Computed values

Tetrakis(dimethylamido)hafnium adsorbed on a full inhibitor layer of acetic acid (bound by AcOH + OH* → C2H3O2* + H2O; 5.4 per nm²) on a-Al2O3 (7.2 OH/nm²) (in-plane cell area 1.11 nm²) was studied in ωB97M-V//r2SCAN+rVV10 (remark: not checked against measurements; one patch of a glass that a learned potential made; the reference layer relaxed to a lower form; the slab has a lower form), where its adsorption energy for molecular (undissociated) adsorption, negative if favourable equals -1.14 eV.
Within HSE06-D3(BJ)//r2SCAN+rVV10, tricarbonyl(2,3-dimethylbutadiene)ruthenium adsorbed on monoclinic ZrO2(-111), hydroxylated (4.5 bridging OH per nm²) (in-plane cell area 1.33 nm²) (remark: not checked against measurements) is found to have an adsorption energy for molecular (undissociated) adsorption, negative if favourable of -1.12 eV.
Within ωB97M-V//r2SCAN+rVV10, H2 adsorbed on methylated amorphous SiO2 (a model of SiOCH), with 2.8 Si-CH3 and 1.4 OH per nm², carrying the product of Ru(chd)(CO)3 → Ru(chd)(CO)2* + CO (in-plane cell area 1.45 nm²) (remark: not checked against measurements; one patch of a glass that a learned potential made; the slab may have a lower form) is found to have an adsorption energy for molecular (undissociated) adsorption, negative if favourable of -0.10 eV.
Within rev-vdW-DF2//r2SCAN+rVV10, tetrakis(dimethylamido)molybdenum adsorbed on a full inhibitor layer of acetylacetone (enol) (bound by Hacac → C5H7O2* + ½ H2; 3.3 per nm²) on bare Mo(110) (1.54 nm² cell) (remark: not checked against measurements) is found to have an adsorption energy for molecular (undissociated) adsorption, negative if favourable of -0.62 eV.
H2O adsorbed on a full inhibitor layer of benzotriazole (bound by benzotriazole → C6H4N3* + ½ H2; 4.7 per nm²) on clean (111) surface of copper (in-plane cell area 1.48 nm²) was studied in r2SCAN+rVV10 (remark: this method missed its lab check on layers' densities and losses; includes a rearrangement of the surface), where its adsorption energy for molecular (undissociated) adsorption, negative if favourable equals -0.53 eV.
Within ωB97M-V//r2SCAN+rVV10, tetrakis(tert-butoxo)hafnium adsorbed on a full inhibitor layer of ethanol (bound by EtOH + OH* → C2H5O* + H2O; 5.9 per nm²) on amorphous HfO2 with 6.7 OH per nm² (1.19 nm² cell) (remark: not checked against measurements; crowded by its periodic images; one patch of a glass that a learned potential made) is found to have an adsorption energy for molecular (undissociated) adsorption, negative if favourable of -1.14 eV.
Within r2SCAN+rVV10, tetrakis(ethylmethylamido)hafnium adsorbed on a full inhibitor layer of ethanol (bound by EtOH → C2H5O* + ½ H2; 5.7 per nm²), less one molecule per cell, on clean (0001) surface of ruthenium (in-plane cell area 1.57 nm²) (remark: not checked against measurements) is found to have an adsorption energy for molecular (undissociated) adsorption, negative if favourable of -0.79 eV.
(ethylcyclopentadienyl)(pyrrolyl)ruthenium adsorbed on a full inhibitor layer of acetic acid (bound by AcOH + NH2* → C2H3O2* + NH3; 4.3 per nm²) on amorphous Si3N4 with 4.3 NH2 and 4.3 NH per nm² (1.16 nm² cell) was studied in rev-vdW-DF2//r2SCAN+rVV10 (remark: not checked against measurements; one patch of a glass that a learned potential made; the slab has a lower form), where its adsorption energy for molecular (undissociated) adsorption, negative if favourable equals -0.75 eV.
H2 adsorbed on a full inhibitor layer of ethanol (bound by EtOH + OH* → C2H5O* + H2O; 4.1 per nm²) on a-TiO2 (4.1 OH/nm²) (in-plane cell area 1.46 nm²) was studied in ωB97M-V//r2SCAN+rVV10 (remark: r2SCAN+rVV10 missed its lab check on layers' densities and losses; one patch of a glass that a learned potential made), where its adsorption energy for molecular (undissociated) adsorption, negative if favourable equals -0.11 eV.
Within r2SCAN+rVV10, TiCl4 adsorbed on bare TiN(100) (1.16 nm² cell) (remark: not checked against measurements) is found to have an adsorption energy for molecular (undissociated) adsorption, negative if favourable of -4.39 eV.
Aniline adsorbed on a-Ta2O5 (4.7 OH/nm²) (in-plane cell area 1.27 nm²) was studied in r2SCAN+rVV10 (remark: not checked against measurements; one patch of a glass that a learned potential made; the slab has a lower form), where its adsorption energy for molecular (undissociated) adsorption, negative if favourable equals -1.49 eV.
Within rev-vdW-DF2//r2SCAN+rVV10, tetrakis(dimethylamido)zirconium adsorbed on a full inhibitor layer of (dimethylamino)trimethylsilane (bound by SiMe3(NMe2) → SiC5H14N* + ½ H2; 2.0 per nm²), less one molecule per cell, on bare W(110) (1.48 nm² cell) (remark: not checked against measurements) is found to have an adsorption energy for molecular (undissociated) adsorption, negative if favourable of -1.80 eV.
Within rev-vdW-DF2//r2SCAN+rVV10, tricarbonyl(trimethylenemethane)ruthenium adsorbed on a full inhibitor layer of pyridine (bound by pyridine → C5H4N* + H*; 3.8 per nm²), less one molecule per cell, on clean C54-TiSi2(001) (in-plane cell area 1.57 nm²) (remark: not checked against measurements; the slab has a lower form) is found to have an adsorption energy for molecular (undissociated) adsorption, negative if favourable of -0.57 eV.